Our DFT code (PBE) gives Rh3In/Os(0001) under −2% strain at 150 °C and 10000 Pa a lowest ΔE for place exchange with the second layer of 1.06 eV, an activation barrier for the O + H reaction of 0.98 eV and a cleaning time (log10 of the value in seconds) of -2.64.

RPBE predicts that Rh3Pd/Ru(0001) (T = 160 °C, p = 2000 Pa) has a lowest ΔE for place exchange with the second layer of 0.57 eV, an activation barrier for the O + H reaction of 1.21 eV and a barrier for the reaction of OH with atomic hydrogen of 0.90 eV.

VASP (RPBE) gives the Pd overlayer on Ru(0001) at a temperature of 250 °C and a pressure of 100 Pa a lowest ΔE for place exchange with the second layer of 1.00 eV, an activation barrier for the O + H reaction of 0.97 eV, a barrier for the reaction of OH with atomic hydrogen of 0.68 eV and a cleaning time (log10 of the value in seconds) of -1.18.

RPBE predicts that Pd/Pt/Au(111), 150 °C has a lowest ΔE for place exchange with the second layer of -0.06 eV and a CO adsorption energy E_ads of -1.83 eV.

RPBE predicts that Cu(111), 400 °C, 10000 Pa has a lowest ΔE for place exchange with the second layer of 0.00 eV and an activation barrier for the O + H reaction of 1.06 eV.

VASP (RPBE) predicts that the Cu overlayer on Ni(111) at a temperature of 160 °C and a pressure of 100 Pa has a lowest ΔE for place exchange with the second layer of 0.26 eV, an activation barrier for the O + H reaction of 1.07 eV, a barrier for the reaction of OH with atomic hydrogen of 0.75 eV and a cleaning time (log10 of the value in seconds) of 2.19.

Our DFT code (PBE) predicts that Ru3Pt/Ru(0001) (T = 175 °C, p = 1000 Pa) has a lowest ΔE for place exchange with the second layer of 1.20 eV, an activation barrier for the O + H reaction of 1.48 eV, a barrier for the reaction of OH with atomic hydrogen of 0.94 eV and a cleaning time (log10 of the value in seconds) of 2.22.

VASP (RPBE) predicts that −0.2% strained Pd/Os/Ru(0001) at 190 °C has a lowest ΔE for place exchange with the second layer of 1.18 eV, a CO adsorption energy E_ads of -1.11 eV, an adsorbate–substrate stretch frequency of on-top CO of 428 cm⁻¹ and a ν_C–O (on-top CO) of 2063 cm⁻¹.

Our DFT code (PBE) gives Os3Pt/Os(0001) (T = 300 °C, p = 100 Pa) a lowest ΔE for place exchange with the second layer of 1.25 eV, an activation barrier for the O + H reaction of 1.62 eV, a barrier for the reaction of OH with atomic hydrogen of 0.72 eV and a cleaning time (log10 of the value in seconds) of 2.10.

VASP (RPBE) gives the Rh overlayer on Ru(0001) at a temperature of 170 °C and a pressure of 100 Pa a lowest ΔE for place exchange with the second layer of 0.35 eV, an activation barrier for the O + H reaction of 1.23 eV, a barrier for the reaction of OH with atomic hydrogen of 0.88 eV and a cleaning time (log10 of the value in seconds) of 1.73.

Our DFT code (PBE) predicts that Ir3Ru/Ru(0001) (T = 160 °C, p = 10000 Pa) has a lowest ΔE for place exchange with the second layer of 0.31 eV, an activation barrier for the O + H reaction of 1.05 eV and a cleaning time (log10 of the value in seconds) of -1.41.

VASP (RPBE) predicts that Pt3Sn/Re(0001) at +2% strain, 250 °C has a lowest ΔE for place exchange with the second layer of 1.11 eV, a CO adsorption energy E_ads of -0.776 eV, an adsorbate–substrate stretch frequency of on-top CO of 430 cm⁻¹ and a ν_C–O (on-top CO) of 2058 cm⁻¹.

RPBE gives Ag3Pd/Pd(111), 180 °C, 10000 Pa a lowest ΔE for place exchange with the second layer of 0.15 eV, an activation barrier for the O + H reaction of 0.72 eV and a barrier for the reaction of OH with atomic hydrogen of 0.68 eV.

VASP (RPBE) predicts that Os(0001) (ε = +1%, T = 25 °C, p = 10 Pa) has a lowest ΔE for place exchange with the second layer of 0.00 eV, an activation barrier for the O + H reaction of 1.51 eV, a barrier for the reaction of OH with atomic hydrogen of 0.98 eV and a cleaning time (log10 of the value in seconds) of 11.4.

RPBE gives the Pt3Sn overlayer on Ru(0001) (+2% strain, 200 °C) a lowest ΔE for place exchange with the second layer of 1.13 eV.

VASP (RPBE) gives Ir/Re/Ru(0001), 150 °C, 100 Pa a lowest ΔE for place exchange with the second layer of 0.91 eV, a barrier for the reaction of OH with atomic hydrogen of 0.60 eV and a cleaning time (log10 of the value in seconds) of 3.78.